{"formula": "Ge2Bi2Te5", "sg": "P1", "case": "P1 order with 61% unlike pairs", "xc": "PET-OMat-S (machine-learned potential)", "G_H [GPa]": 13.14, "VRH Young's modulus [GPa]": 32.28, "highest Γ-point phonon frequency of the simulation cell [cm^-1]": 161.9, "energy relative to the ordered Cm structure [meV atom⁻¹]": 1.328, "Poisson's ratio ν_H in the Hill approximation": 0.229, "longitudinal acoustic velocity (polycrystalline average) [km s⁻¹]": 2.395}
{"formula": "In₂MgS₃", "sg": "No. 164", "xc": "PET-OMat-S (machine-learned potential)", "G_H [GPa]": 27.06, "VRH Young's modulus [GPa]": 70.49, "c11 [GPa]": 97.53, "c12 [GPa]": 39.40, "c13 [GPa]": 41.04, "c33 [GPa]": 97.01}